Calculated properties

Within r²SCAN+rVV10, CsNaPdAs$_2$ in No. 63 is found to have a Bader volume averaged over Cs sites of 35.2 Å3, a Bader volume averaged over Na sites of 10.5 Å3, a Bader volume averaged over Pd sites of 22.4 Å3 and a Bader volume averaged over As sites of 32.6 Å3.

V2Mn4Ga3 in P-3m1 was studied in r2SCAN, where its Bader volume averaged over V sites equals 12.2 Å3, its Bader volume averaged over Mn sites equals 13.5 Å3 and its Bader volume averaged over Ga sites equals 16.1 Å3.

CmNbO$_4$ in No. 13 was studied in r2SCAN, where its mean Bader volume per curium atom equals 16.2 Å3, its Bader volume averaged over Nb sites equals 9.5 Å3 and its Bader volume averaged over O sites equals 13.1 Å3.

Within r2SCAN, V$_2$Mo$_4$Al$_3$C$_3$ in No. 15 is found to have a Bader volume averaged over V sites of 10.0 Å3, a Bader volume averaged over Mo sites of 15.9 Å3, a Bader volume averaged over Al sites of 13.7 Å3 and a Bader volume averaged over C sites of 9.4 Å3.